Compound & Space group & Functional & Logarithmic derivative of the magnetic moment with respect to volume & Bulk modulus [GPa] \\
\hline
barium ruthenium oxide BaRu3O9 & #11 & DFT-r2SCAN & 0.63 & 103 \\
vanadium iron platinum nitride V2FePtN & #123 & DFT-r2SCAN & 2.39 & 207 \\
Sc-Au-In compound Sc6AuIn5 & #65 & DFT-r2SCAN & 0.99 & 76.8 \\
CaCoIrP2 & I-4m2 & DFT-r2SCAN & 1.85 & 113 \\
V-Cr-Zn compound V2CrZn & #123 & DFT-r2SCAN & 6.85 & 166 \\
Nb-Mn-Al compound Nb4Mn5Al & #123 & DFT-r2SCAN & 1.01 & 170 \\
Sc3Co8Zn & R3m & DFT-r2SCAN & 0.97 & 143 \\
Y-Sc-In compound YSc5In3 & #193 & DFT-r2SCAN & 0.19 & 66.3 \\
magnesium rhodium antimonide MgRh2Sb & #225 & DFT-r2SCAN & 2.49 & 155 \\
bismuth magnesium platinum oxide BiMgPtO6 & #102 & DFT-r2SCAN & 0.47 & 166 \\
chromium niobium selenide Cr3Nb5Se20 & #6 & r2SCAN+rVV10 & 0.24 & 36.3 \\
V-Fe-Rh compound VFe2Rh & #123 & DFT-r2SCAN & 1.09 & 179 \\
Ba4GaO & P21/m & DFT-r2SCAN & -0.18 & 14.1 \\
europium iridium germanide EuIrGe2 & #63 & DFT-r2SCAN & 0.05 & 97.7 \\
Nb-Co-Al compound NbCoAl & #38 & DFT-r2SCAN & 5.87 & 161 \\
Sr-Y-Sn compound Sr2Y3Sn4 & #14 & DFT-r2SCAN & 0.33 & 51.9 \\
Ag2NiRhO4 & P2/m & r2SCAN+U & 0.78 & 141 \\
La2Y2CBi2 & #139 & r2SCAN+rVV10 & 3.05 & 65.5 \\
Ni-Pt compound NiPt2 & #62 & DFT-r2SCAN & 0.52 & 223 \\
V-Zn-Al compound V2ZnAl & #123 & DFT-r2SCAN & 1.86 & 118 \\
Y-Co-Ni-Ga compound YCo2NiGa4 & #166 & DFT-r2SCAN & 1.73 & 108 \\
MnNi12Sn3 & P4/mmm & DFT-r2SCAN & 0.96 & 184 \\
Sc2Co3Al & P63/mmc & DFT-r2SCAN & 1.43 & 120 \\
LaY3 & Cmmm & DFT-r2SCAN & 5.83 & 28.7 \\
cerium nickel phosphide CeNiP & #194 & DFT-r2SCAN & 1.64 & 107 \\
Ni-Pt compound NiPt & #166 & DFT-r2SCAN & 0.85 & 220 \\
Ti2Fe2Pt2GaAl & #115 & DFT-r2SCAN & 1.99 & 175 \\
TiCrGeC & #164 & DFT-r2SCAN & 1.11 & 158 \\
Sr-Rh-Cu compound SrRh2Cu4 & #139 & DFT-r2SCAN & 1.62 & 128 \\
Ni-Pd compound Ni2Pd & #71 & DFT-r2SCAN & 0.58 & 199 \\
hafnium iron carbide HfFeC & #189 & DFT-r2SCAN & 3.92 & 223 \\
Co-Zn compound CoZn6 & #225 & DFT-r2SCAN & 1.94 & 106 \\